Computed values

amorphous InGaZnO4, In atom (bonded to 5 O at 2.11 to 2.21 Å), defect-free, quenched sample 2 by LAK on r2SCAN geometries (remark: such values missed their lab check, which had only other elements; a learned potential made the glass) -> QCC C_Q for In-115 261 MHz
amorphous In-Ga-Zn oxide (In:Ga:Zn = 5:1:3), In atom (bonded to 5 O at 2.13 to 2.19 Å), defect-free, quenched sample 1 by r2SCAN with semicore states (remark: such values missed their lab check, which had only other elements; a learned potential made the glass; the sign means little, as η is near 1) -> QCC C_Q for In-115 162 MHz
a-InZnO (In:Zn = 5:1), In atom (bonded to 4 O; 2.86 Å from the defect) at interstitial H (charge -1; as H on metal; nearest metals Zn at 1.6 Å, In at 1.9 Å, In at 2.9 Å, Zn at 3.1 Å and In at 3.5 Å) by LAK on r2SCAN geometries (remark: such values missed their lab check, which had only other elements; a learned potential made the glass; usually not the lowest form at this charge; the sign means little, as η is near 1) -> QCC C_Q for In-115 -165 MHz
amorphous InGaZnO_x (In/Ga/Zn molar ratio 1/2/1), In atom (bonded to 6 O at 2.06 to 2.42 Å), defect-free, quenched sample 4 by LAK on r2SCAN geometries (remark: such values missed their lab check, which had only other elements; a learned potential made the glass) -> QCC C_Q for In-115 202 MHz